First-principles data

Crystal & Symmetry & System & Functional & Remark & net atomic charge of Cl from Bader analysis, defect charge state -3 [e] \\
\hline
C1 N4 Si2 & Aea2, no. 41 & Cl in an interstitial position & r2SCAN & this charge state isn't settled & -0.42 \\